DFT results

| compound | symmetry | system | theory | result |
|---|---|---|---|---|
| B6Co21Ga2 | Fm-3m | - | DFT-r2SCAN | shear modulus 88 GPa; Young's modulus 235 GPa |
| Hf2Si | I4/mcm | (112) surface | DFT-r2SCAN | surface energy 2.39 J/m² |
| AgMo6Se8 | R-3 | (11-20) surface | DFT-r2SCAN | work function 5.33 eV |
| BaF5Sc | C2/c | (11-1) surface | DFT-r2SCAN | surface energy 0.39 J/m² |
| Au2NbTa2 | I4/mmm | - | DFT-r2SCAN | density 16.05 g/cm³; energy above competing phases -1 meV/atom; cohesive energy 5.97 eV/atom; states at Fermi level 0.63 per eV per atom |
| Ni2PbSc2 | Cmmm | - | DFT-r2SCAN | bulk modulus 93 GPa |
| ZnTi3N2 | P63/mmc | (0001) surface, slab: large | RPBE | adsorption energy of O by RPBE -2.755 eV |
| ordered YSe0.75S0.25 | Cmmm | - | DFT-r2SCAN | volume 23.3 Å³ per atom |